Simulation summary

With DFT-PBEsol, we obtain for a neutral hydrogen vacancy (site 1 of 2) in Rb2SiH5F (space group I4mm) (36-atom cell) a total magnetic moment per cell of 0.999 μB and a largest atomic spin magnetic moment of 0.125 μB.
With DFT-r2SCAN, we obtain for the (110) surface plane of V3GaC (space group Cmcm) (5.7 Å film) a D(E) averaged from about 0.2 eV below to about 0.2 eV above E_F of 0.844 states/eV per atom.
With DFT (LDA), we obtain for the (101) surface plane of L10 VPt (15.4 Å film) (remark: doubtful: it includes the strain energy of another functional's geometry) a specific surface energy of 2.82 J/m2.
With DFT-PBEsol, we obtain for selenium replacing phosphorus (site 1 of 8) in Ga3Al3B2P8 (space group R3m) (1 in 24) (remark: doubtful: the k-mesh, or the interpolation on it, may be too coarse) a total magnetic moment per cell of 0.250 μB and a largest atomic spin magnetic moment of 0.035 μB.
Calculations on Sb substituting for Te in Mg2CdHgTe4 (space group I-4) (1 in 16) with DFT-PBEsol (remark: doubtful: the moment doesn't fit the electron count, so bands are partly filled on this k-mesh) yield a calculated widest band gap in the vicinity of the Fermi level of 0.844 eV and a calculated gap between the highest occupied and lowest unoccupied levels of 0.000 eV.
With DFT-PBEsol, we obtain for carbon replacing nitrogen (site 3 of 3) in Ga4N3P (space group Pm) (1 in 12) (remark: doubtful) a total magnetic moment per cell of 0.258 μB and a largest atomic spin magnetic moment of 0.030 μB.
Calculations on silver replacing ruthenium in Ta5Ru (space group P4/mmm) (1 in 4) with MS1 yield a D(E) averaged from about 0.4 eV below to about 0.4 eV above E_F of 0.832 states/eV per atom.
Calculations on Fe2BiSb3F16 (space group Cm) with PET-OMat-S (machine-learned potential) yield a bulk modulus B_0 of 32 GPa.
Calculations on Mg3Y4Ru2 (space group P2/m) with SG4 yield a D(E) averaged from about 0.2 eV below to about 0.2 eV above E_F of 0.793 states/eV per atom.
Calculations on Ag2SnSTe2 (space group Cmc21) with DFT-HSE06 yield a strong optical absorption onset E_onset at 10 μm⁻¹ of 1.598 eV, a R at 589 nm of 25.59 %, a n at 589 nm of 2.936, an extinction coefficient at 589 nm of 0.539, a n at 193 nm of 1.927 and an extinction coefficient at 193 nm of 1.821.
Calculations on the (110) surface plane of Pt4Au (space group I4/m) (13.3 Å film) with DFT-r2SCAN yield an average nearest-neighbor distance of 2.690 Å, a film thickness measured between the outermost atomic centers of 12.09 Å and a smallest interatomic separation of 2.615 Å.
Calculations on the (11-20) surface plane of Nb4AlGeC2 (space group P-6m2) (7.9 Å film) with DFT-r2SCAN yield an average nearest-neighbor distance of 2.275 Å, a film thickness measured between the outermost atomic centers of 6.850 Å and a smallest interatomic separation of 2.065 Å.
Calculations on gold replacing indium in CuAu-ordered CuInS2 (1 in 8) with optB88-vdW (remark: doubtful: it includes the strain energy of another functional's geometry) yield an energy of substitution of 2.00 eV.
Calculations on Mg2Y4MnCrB2 (space group I4/mmm) with DFT-PBEsol yield a total magnetic moment per atom of 0.44 μB per atom.
With DFT-r2SCAN, we obtain for a neutral cobalt-on-iron antisite defect (site 1 of 2) in ZrFeCo2 (space group C2/m) (36-atom cell) a mean radial shift ⟨Δr⟩ of the defect's first neighbours (negative if inward) of -0.011 Å and a largest atomic shift in the host crystal of 0.013 Å.
With DFT (LDA), we obtain for NiInSn (space group F-43m) a calculated bandgap of 0.00 eV.